First-principles data

| crystal | system | method | computed energy gap [eV] |
|---|---|---|---|
| ZrPtS2Se2 | 2D slab | DFT (r2SCAN) | 0.9 |